Calculated properties

formula & space group & case & theory & remark & result \\
\hline
Au2O & Imma & - & r²SCAN & doubtful & mean NN distance 2.091 Å; unit-cell parameter a 7.437 Å; b-axis length 8.611 Å; length of lattice vector c 3.275 Å; mean distance d$_{avg}$ of the 2 nearest atoms from the Au site 2.107 Å \\
cubic Ba$_2$SnTiO$_6$ (barium tin titanium oxide) & Fm$\bar{3}$m & -4.5% uniaxial deformation along [110], cell otherwise fixed & HSE & - & mean NN distance 2.110 Å; shortest Sn–neighbor distance in the first coordination shell 2.029 Å; longest Sn bond length in the first coordination shell 2.072 Å \\
rhombohedral CsRb$_4$CuSb$_2$ (cesium rubidium copper antimonide) & R$\bar{3}$m & shear strain of +0.75% between the [0001] and [1$\bar{1}$00] directions & HSE & - & mean NN distance 3.287 Å; shortest Cu–neighbor distance in the first coordination shell 2.510 Å; longest Cu bond length in the first coordination shell 2.510 Å \\